RPBE//r2SCAN+rVV10 run on Si(110), with one H on each top Si atom, after adsorbing 0.8 HF per nm², reaction HF(g) → HF(surface, split or whole), 1.25 nm² cell (remark: r2SCAN+rVV10 missed its lab check on metals; a rebuilt layer, which a real surface needn't reach) finished: mean ΔE_rxn from zero up to this coverage = -0.40 eV
rev-vdW-DF2//r2SCAN+rVV10 run on initially clean w-ZnO(10-10) after exchanging 4.5 O per nm² for 2 Br each, reaction O(surface) + Br2(g) → 2 Br(surface) + 1/2 O2(g), surface area of 1.34 nm² per cell (remark: not checked against measurements; a rebuilt layer, which a real surface needn't reach) finished: mean ΔE_rxn from zero up to this coverage = -0.76 eV
rev-vdW-DF2//r2SCAN+rVV10 run on F-adsorbed Al(100) (θ = 12.6 F/nm², initially adsorbate-free surface), reaction HF(g) → F(surface) + 1/2 H2(g), surface area of 1.27 nm² per cell (remark: r2SCAN+rVV10 missed its lab check; a rebuilt layer, which a real surface needn't reach) finished: mean ΔE_rxn from zero up to this coverage = -1.91 eV
RPA@PBEsol//r2SCAN+rVV10 run on hydroxylated α-Al2O3(0001) (15.3 nm⁻² bridging OH) with 1.5 nm⁻² adsorbed HCl, reaction HCl(g) → HCl(surface, split or whole), surface area of 1.37 nm² per cell (remark: not checked against measurements) finished: mean ΔE_rxn from zero up to this coverage = -0.62 eV
r2SCAN+rVV10 run on chlorine-modified amorphous HfO2 (bare starting surface, 2.5 substitutions/nm², each replacing one O with 2 Cl), reaction O(surface) + 2 HCl(g) → 2 Cl(surface) + H2O(g), surface area of 1.20 nm² per cell (remark: not checked against measurements; a rebuilt layer, which a real surface needn't reach; one patch of a glass that a learned potential made) finished: mean ΔE_rxn from zero up to this coverage = -2.06 eV, mean ΔE_rxn from 0.8 nm⁻² up to this coverage = -1.66 eV
r2SCAN+rVV10 run on Cl-adsorbed Cu(110) (θ = 16.7 Cl/nm², initially adsorbate-free surface), reaction 1/2 Cl2(g) → Cl(surface), surface area of 0.72 nm² per cell (remark: this method missed its lab check; a rebuilt layer, which a real surface needn't reach) finished: mean ΔE_rxn from zero up to this coverage = -1.74 eV, mean ΔE_rxn from 11.2 nm⁻² up to this coverage = -1.23 eV
rev-vdW-DF2//r2SCAN+rVV10 run on AlN(10-10), with one NH2 on each top Al and one H on each top N, after adsorbing 2.2 HF per nm², reaction HF(g) → HF(surface, split or whole), surface area of 0.93 nm² per cell (remark: not checked against measurements) finished: mean ΔE_rxn from zero up to this coverage = -1.73 eV, mean ΔE_rxn from 1.1 nm⁻² up to this coverage = -1.73 eV
r2SCAN+rVV10 run on surface formed by adsorbing HBr on bare rutile TiO2(110) at an areal density of 1.7 nm⁻², reaction HBr(g) → HBr(surface, split or whole), surface area of 1.15 nm² per cell (remark: not checked against measurements; sensitive to the slab's thickness) finished: mean ΔE_rxn from zero up to this coverage = -1.55 eV, mean ΔE_rxn from 0.9 nm⁻² up to this coverage = -1.51 eV
HSE06//r2SCAN+rVV10 run on H-passivated Si0.5Ge0.5(100)-2×1 (1 H/dimer atom) at an added O coverage of 3.3 atoms nm⁻², reaction H2O(g) → O(surface) + H2(g), surface area of 1.23 nm² per cell (remark: r2SCAN+rVV10 missed its lab check on metals; a rebuilt layer, which a real surface needn't reach; one random arrangement of the alloy) finished: mean ΔE_rxn from zero up to this coverage = -1.03 eV
rev-vdW-DF2//r2SCAN+rVV10 run on H-adsorbed Ru(0001) (θ = 7.9 H/nm², initially adsorbate-free surface), reaction 1/2 H2(g) → H(surface), surface area of 0.76 nm² per cell (remark: r2SCAN+rVV10 missed its lab check) finished: mean ΔE_rxn from zero up to this coverage = -0.58 eV, mean ΔE_rxn from 5.3 nm⁻² up to this coverage = -0.55 eV